Sr2FePtO6 in R-3; HSE06; theoretical band gap Eg: 0.08 eV